DFT-r2SCAN predicts that tetragonal Ni4Rh5 [#139] has an optical dielectric constant (real part, 633 nm) of -23 and an imaginary part of the dielectric constant at a wavelength of 633 nm of 29.
DFT-r2SCAN gives orthorhombic ordered SrGa0.75Al0.25 [#25] an optical dielectric constant (real part, 633 nm) of -0.12 and an imaginary part of the dielectric constant at a wavelength of 633 nm of 11.
DFT-r2SCAN gives orthorhombic YbCd3O4 [#65] an optical dielectric constant (real part, 633 nm) of 2.4 and an imaginary part of the dielectric constant at a wavelength of 633 nm of 0.69.
DFT-r2SCAN gives half-Heusler ZrNiBi an optical dielectric constant (real part, 633 nm) of 18 and an imaginary part of the dielectric constant at a wavelength of 633 nm of 11.
r²SCAN+rVV10 predicts that Ba2PtBi3 [Fmmm] has an optical dielectric constant (real part, 633 nm) of 4.6 and an imaginary part of the dielectric constant at a wavelength of 633 nm of 17.
DFT-r2SCAN gives cubic Cr3Al [#223] an optical dielectric constant (real part, 633 nm) of 11 and an imaginary part of the dielectric constant at a wavelength of 633 nm of 19.
DFT-r2SCAN predicts that hexagonal IrAl3 [#194] has an optical dielectric constant (real part, 633 nm) of 12 and an imaginary part of the dielectric constant at a wavelength of 633 nm of 9.0.
DFT-r2SCAN gives hexagonal CaNi2B [#180] an optical dielectric constant (real part, 633 nm) of -6.6 and an imaginary part of the dielectric constant at a wavelength of 633 nm of 18.
DFT-r2SCAN predicts that ScTi3Sn2N2 [P3m1] has an optical dielectric constant (real part, 633 nm) of 0.57 and an imaginary part of the dielectric constant at a wavelength of 633 nm of 19.
r²SCAN+rVV10 gives orthorhombic Y3ScSb2 [#71] an optical dielectric constant (real part, 633 nm) of 4.3 and an imaginary part of the dielectric constant at a wavelength of 633 nm of 8.7.
DFT-r2SCAN gives orthorhombic Ba2Ag4Sn5 [#71] an optical dielectric constant (real part, 633 nm) of -6.6 and an imaginary part of the dielectric constant at a wavelength of 633 nm of 18.
DFT-r2SCAN gives tetragonal Li2TiTaIr2Ga2 [#115] an optical dielectric constant (real part, 633 nm) of 29 and an imaginary part of the dielectric constant at a wavelength of 633 nm of 13.
r²SCAN+rVV10 predicts that Y5ZrBi6 [C2/m] has an optical dielectric constant (real part, 633 nm) of 10 and an imaginary part of the dielectric constant at a wavelength of 633 nm of 15.
DFT-r2SCAN predicts that tetragonal Y2Cu4Ge3Si [#115] has an optical dielectric constant (real part, 633 nm) of 2.6 and an imaginary part of the dielectric constant at a wavelength of 633 nm of 18.
DFT-r2SCAN gives orthorhombic La2PdPt [#38] an optical dielectric constant (real part, 633 nm) of 0.29 and an imaginary part of the dielectric constant at a wavelength of 633 nm of 17.
DFT-r2SCAN gives Ca3Mg2Ag7 [R-3m] an optical dielectric constant (real part, 633 nm) of -14 and an imaginary part of the dielectric constant at a wavelength of 633 nm of 4.7.